Calculated properties

SrMgCu10 (space group Pmmm, orthorhombic), palladium substituting for copper (site 4 of 5), substitution level 1/40 by PBEsol -> density of states within about 0.4 eV of the Fermi level 0.349 states/eV per atom
Sr2PdZnAl6 (space group R-3, rhombohedral), silicon substituting for aluminum, substitution level 1/24 by PBEsol -> density of states within about 0.4 eV of the Fermi level 0.312 states/eV per atom
V4GeSe8 (space group F-43m), Sb substituting for Ge, 1 in 4 by r²SCAN -> density of states within about 0.4 eV of the Fermi level 0.356 states/eV per atom, spin polarisation near the Fermi level 72.35 %, net spin moment of the cell 29 μB, largest spin moment on one atom 1.926 μB
AuIn3SnSb (space group Pmm2, orthorhombic) by OFR2 -> density of states within about 0.4 eV of the Fermi level 0.508 states/eV per atom
La2Ir5B4 (space group Fmmm) by optB88-vdW -> density of states within about 0.4 eV of the Fermi level 0.283 states/eV per atom
Ti2SiAsTe2, neutral vacant tellurium site in a sheet, 24-site supercell by r²SCAN -> density of states within about 0.4 eV of the Fermi level 0.453 states/eV per atom
CaRh2Ge2 (space group I4/mmm, tetragonal), hafnium substituting for calcium, substitution level 1/5 by r²SCAN -> density of states within about 0.4 eV of the Fermi level 0.393 states/eV per atom
TiPt2Se3Te3 (space group P3m1), P substituting for Te (site 1 of 3), 1 in 12 by r²SCAN+D3(BJ)-ATM -> density of states within about 0.4 eV of the Fermi level 0.378 states/eV per atom, spin polarisation near the Fermi level 31.08 %, net spin moment of the cell 1.325 μB, largest spin moment on one atom 0.442 μB
Y9In3N2 (space group P-3m1) by PBEsol -> density of states within about 0.4 eV of the Fermi level 0.668 states/eV per atom
Mg4IrRhGe2 (space group P-6m2, hexagonal), aluminum substituting for germanium (next to 3 Ir), substitution level 1/8 by EV93 -> density of states within about 0.4 eV of the Fermi level 0.341 states/eV per atom
Cu3Sn (space group P6_3/mmc, hexagonal), tantalum substituting for copper, substitution level 1/18 by optB88-vdW -> density of states within about 0.4 eV of the Fermi level 0.330 states/eV per atom
PdAl (space group P213), Co substituting for Pd, 1 in 16 by r²SCAN -> density of states within about 0.4 eV of the Fermi level 0.322 states/eV per atom
B2 CoGa, calcium substituting for gallium, 6.25% Ca doping by MS1 -> density of states within about 0.4 eV of the Fermi level 0.498 states/eV per atom
Ba3Pd2Zn4 (space group C2/m) by PBEsol -> density of states within about 0.4 eV of the Fermi level 0.610 states/eV per atom
Zr8Fe3Pt (space group C222) by r²SCAN -> density of states within about 0.4 eV of the Fermi level 1.009 states/eV per atom
Ta2Mo2C3 (space group P-1) by HSE06 -> density of states within about 0.4 eV of the Fermi level 0.311 states/eV per atom
Y2PdGa (space group P2_1/m, monoclinic), neutral vacant palladium site, 32-site supercell by SCAN+rVV10 -> density of states within about 0.4 eV of the Fermi level 0.667 states/eV per atom
PtNiCu2 (space group I-4m2) by PBEsol (remark: doubtful: a missing or small moment may come from starting with too little spin, or none) -> density of states within about 0.4 eV of the Fermi level 1.224 states/eV per atom
In2BPAs2 (space group Imm2, orthorhombic) by HSE06 -> density of states within about 0.4 eV of the Fermi level 0.018 states/eV per atom
VZrCN (space group R-3m, rhombohedral) by r²SCAN+SOC -> density of states within about 0.4 eV of the Fermi level 0.469 states/eV per atom
MoFeIr6 (space group P4/mmm, tetragonal), neutral iron on the iridium site (next to 2 Fe, 8 Ir and 2 Mo), 32-site supercell by PBEsol (remark: not the ground state) -> density of states within about 0.4 eV of the Fermi level 0.887 states/eV per atom, spin polarisation near the Fermi level -0.32 %, net spin moment of the cell 14.65 μB, largest spin moment on one atom 2.816 μB
CrNi7 (space group Fm-3m, cubic) by r²SCAN -> density of states within about 0.4 eV of the Fermi level 1.201 states/eV per atom, spin polarisation near the Fermi level -27.52 %, largest spin moment on one atom 2.713 μB
CoRuP2 (space group P2_1/m, monoclinic), neutral phosphorus on the cobalt site, 32-site supercell by HSE06 -> density of states within about 0.4 eV of the Fermi level 0.192 states/eV per atom
ThNiAl (space group P31m, trigonal), germanium substituting for aluminum, substitution level 1/9 by r²SCAN -> density of states within about 0.4 eV of the Fermi level 0.533 states/eV per atom
D88 Zr5Si3 by HSE03 -> density of states within about 0.4 eV of the Fermi level 0.413 states/eV per atom
Ti2Ni (space group Fd-3m, cubic) by HISS -> density of states within about 0.4 eV of the Fermi level 0.235 states/eV per atom
Hf3TiSe4Te4 (space group P3m1, trigonal), tantalum substituting for hafnium (next to 3 Se and 3 Te), substitution level 1/9 by HSE06+D3(BJ) -> density of states within about 0.4 eV of the Fermi level 0.268 states/eV per atom
Hf2TiNbSi8 (space group C222, orthorhombic), neutral niobium on the hafnium site, 36-site supercell by r²SCAN -> density of states within about 0.4 eV of the Fermi level 0.242 states/eV per atom
WAl2 (space group Fmmm, orthorhombic) by r²SCAN+SOC -> density of states within about 0.4 eV of the Fermi level 0.725 states/eV per atom
LaY2AlC (space group P4/mmm, tetragonal), neutral vacant carbon site, 40-site supercell by r²SCAN+SOC -> density of states within about 0.4 eV of the Fermi level 0.468 states/eV per atom
Sc4CdGa11 (space group Amm2, orthorhombic), two solute atoms near each other by HSEsol -> density of states within about 0.4 eV of the Fermi level 0.287 states/eV per atom
V3Mo4 (space group R-3) by r²SCAN -> density of states within about 0.4 eV of the Fermi level 0.721 states/eV per atom